First-principles data

VAu3 (space group P63/mmc), (0001) surface, 9.2 Å film | MS-PBEl (remark: not the ground state) | density of states within about 0.2 eV of the Fermi level: 0.737 states/eV per atom | spin polarisation near the Fermi level: 49.89 % | largest spin moment on one atom: 2.529 μB
Hf2CoCuGe2 (11-20) (space group P3m1), 6.1 Å film | r²SCAN | density of states within about 0.2 eV of the Fermi level: 0.305 states/eV per atom | spin polarisation near the Fermi level: 6.53 % | largest spin moment on one atom: 1.673 μB
ZrPd2In, (110)-oriented slab, about 7 Å thick, with Ga for the outermost In | BLYP (remark: doubtful) | density of states within about 0.2 eV of the Fermi level: 0.706 states/eV per atom
V2MoPd (110) (space group P4/mmm), 8.7 Å film | HSE06 | density of states within about 0.2 eV of the Fermi level: 0.531 states/eV per atom
Ba3LaAg4 (110) (space group P4/mmm), 11.1 Å film | HSE06 (remark: doubtful) | density of states within about 0.2 eV of the Fermi level: 0.844 states/eV per atom
Ag2ZnIn (space group I4/mmm) | r²SCAN | density of states within about 0.2 eV of the Fermi level: 0.268 states/eV per atom | mean Fermi velocity: 11.60 10⁵ m/s
Mg6Pt5Ag, (001)-oriented slab, about 14 Å thick ({101} on the underlying tetragonal axes), with Zn for the outermost Mg | HISS | density of states within about 0.2 eV of the Fermi level: 0.232 states/eV per atom
NbW (space group Cmmm) | GGA-PBEsol | density of states within about 0.2 eV of the Fermi level: 0.616 states/eV per atom | mean Fermi velocity: 7.589 10⁵ m/s
ordered In0.75Ga0.25Te (11-20) (space group R-3m), 8.6 Å film | HISS | density of states within about 0.2 eV of the Fermi level: 0.254 states/eV per atom
RuIr2Si2 (10-11) (space group P-3m1), 11.4 Å film | HSE06 | density of states within about 0.2 eV of the Fermi level: 0.383 states/eV per atom
Sc2Pt5Zn, (100)-oriented slab, about 8 Å thick (on the ordered crystal's own axes) | HSE06 | density of states within about 0.2 eV of the Fermi level: 0.271 states/eV per atom
V2Rh3 (space group Immm), (110) surface, 4.3 Å film | HSE06 | density of states within about 0.2 eV of the Fermi level: 0.453 states/eV per atom
Bi2AsSe (space group R-3m), (11-20) surface, 10.2 Å film | r2SCAN+D3(BJ)+SOC | density of states within about 0.2 eV of the Fermi level: 0.265 states/eV per atom
Au2In3, (0001) film, about 13 Å thick, with Sn for the outermost In | GAM | density of states within about 0.2 eV of the Fermi level: 0.533 states/eV per atom
LaPdGaAl (space group R3m) | LDA | density of states within about 0.2 eV of the Fermi level: 0.675 states/eV per atom | mean Fermi velocity: 3.768 10⁵ m/s
Co2PtNi4 (010) (space group Imm2), 8.7 Å film | r2SCAN-L | density of states within about 0.2 eV of the Fermi level: 1.181 states/eV per atom | spin polarisation near the Fermi level: -71.14 % | largest spin moment on one atom: 1.988 μB
Mg2La3Au3Sn (space group Amm2) | HISS | density of states within about 0.2 eV of the Fermi level: 0.488 states/eV per atom
Ru4RhPt3 (space group P4mm) | r²SCAN | density of states within about 0.2 eV of the Fermi level: 1.074 states/eV per atom
CrMn2Ni (110) (space group Fm-3m), 8.0 Å film | r²SCAN | density of states within about 0.2 eV of the Fermi level: 0.766 states/eV per atom | spin polarisation near the Fermi level: 10.74 % | largest spin moment on one atom: 4.111 μB
YTaN2 (010) (space group Pnma), 4.8 Å film | HSE12s+SOC | density of states within about 0.2 eV of the Fermi level: 0.441 states/eV per atom
Pt4CuAl3 (space group Fmmm) | HSE06 | density of states within about 0.2 eV of the Fermi level: 0.158 states/eV per atom
W2Al (11-20) (space group P-3m1), 13.3 Å film | r²SCAN | density of states within about 0.2 eV of the Fermi level: 0.600 states/eV per atom
HfTaGe (001) (space group P4/nmm), 22.2 Å film | HSE06 | density of states within about 0.2 eV of the Fermi level: 0.562 states/eV per atom
Y2ZnAl (space group Fm-3m), (110) surface, 5.0 Å film | vdW-DF-C09 | density of states within about 0.2 eV of the Fermi level: 1.105 states/eV per atom